Within r2SCAN, Hf on Mg's site in MgZn3Se4 in P-43m (an ordered alloy) (remark: the spin is unsure) is found to have a number of unpaired spins in charge state +2 of 0.0 and a number of unpaired spins in charge state +1 of 1.